| Formula | Symmetry | Case | Method | Result |
|---|---|---|---|---|
| Ca8PdAu5Zn2 | #42 | - | MACE-MPA-0 (machine-learned potential) | Hill shear modulus 18.93 GPa; VRH Young's modulus 49.25 GPa; maximum phonon frequency at Γ (simulation cell) 166.3 cm⁻¹; E_mix (ref. Ca4Au3Zn and Ca4Pd3Zn, both Pmm2) -0.826 meV/atom; ν_VRH 0.301; longitudinal wave velocity of the polycrystalline aggregate 3.268 km/s |
| WMoGe2 | - | (11-20) film, about 10 Å thick, with Si for the outermost Ge | HSE06 | calculated energy gap 0.0 eV |
| Y2OS2 | #14 | (001) facet, 10.1 Å film | LDA | E_vac − E_VBM 6.2 eV |
| CaCuO2 | #63 | (001) facet, 5.7 Å film | PBEsol | N(E) within ~0.2 eV of E_F 0.833 states/eV per atom |